low-density a-InGaZnO₄ model with ρ = 4.75 g·cm⁻³, metal with a share of the trapped electrons at interstitial H (charge -1; with two electrons trapped on metals) | LAK ΔSCF on r2SCAN geometries (remark: not checked against measurements; a learned potential made the glass; some sites may ionize in a larger cell; some sites include a lasting rearrangement of the glass; most sites are probably less stable than at charge +1) | 1σ of the In 3d CLS (N = 33 sites with In as that atom): 0.32 eV